Simulation summary

Calculations on a two-dimensional crystal of CdPbSn2Cl8 with DFT-PBEsol (remark: doubtful: it includes the strain energy of another functional's geometry) yield an enthalpy of mixing from the two-dimensional end members PbSnCl4 and CdSnCl4 of the same structure type of 1.444 meV per atom.